Calculated properties

Calculations on the gas-phase oxidative-addition pathway from W(CO)5 + CH3OH to WH(CH3O)(CO)5 with transition-state theory with Eckart tunneling on ωB97M-V//ωB97X-D3(BJ) (remark: this method missed its lab check on rates; may be far slower at low pressure) yield a log10 of the fraction of collisions leading to reaction at 100 °C (high-pressure limit) of -13.9, a log10 of the fraction of collisions leading to reaction at 200 °C (high-pressure limit) of -12.0, a log10 of the fraction of collisions leading to reaction at 300 °C (high-pressure limit) of -10.7 and a log10 of the fraction of collisions leading to reaction at 400 °C (high-pressure limit) of -9.8.